CHGNet 0.3.0 (machine-learned potential) predicts that PbFCl-type BaFI (+0.8% uniaxial strain along [100]) has a strain energy per atom of 0.160 meV/atom and an axial stress under uniaxial loading (tensile positive) of 0.209 GPa. PET-MAD-S 1.6+D3(BJ) (machine-learned potential) gives W4Se7Te (space group P3m1) (-3.6% biaxial strain in the (0001) plane) (remark: without LO-TO splitting) a top zone-centre optical mode of 320 cm^-1. WC gives WO3 (space group Pm-3m) (-1.6% uniaxial strain along [001]) a theoretical lowest direct bandgap of 1.536 eV. As measured, unstrained WO3 (P21/c) has a smallest direct gap of 3.5 eV (direct optical gap, photoelectrochemical). GGA-PBE gives LaPbGe (space group P-6m2) a theoretical E_gap of 0.00 eV. PET-OMAD-S (machine-learned potential) gives SnSi3C2Ge2 (space group Pmm2) (-0.75% uniaxial strain along [010]) (remark: doubtful: it relaxed to a cell whose proportions differ from the given one's by over 8%) a volume per atom of 16.4 Å³/atom. WC predicts that Li6SiMoO8 (space group Pm) has a theoretical lowest direct bandgap of 2.630 eV. GGA-PBEsol predicts that LaScHf2O7 (space group C2) (C2 order with 100% unlike pairs) has a volume per atom of 15.5 Å³/atom. PET-OMat-S (machine-learned potential) gives RuTiSn (space group P63/mmc) (remark: without LO-TO splitting) a top zone-centre optical mode of 276 cm^-1.